Simulation summary

formula & space group & system & method & remark & net μ$_{spin}$ per cell [μB] & largest local magnetic moment (spin contribution) [μB] \\
\hline
Tl3Br2I & P-6m2 & neutral Tl vacancy (next to 3 Br and 3 I), 24-atom cell & SCAN & doubtful: the moment doesn't fit the electron count, so bands are partly filled on this k-mesh & 0.667 & 0.069 \\
Ga$_{4}$AsPSb$_{2}$ & Pm & neutral P interstitial, cell size N$_{atoms}$ = 32 & GGA-PBE & - & 0.927 & 0.161 \\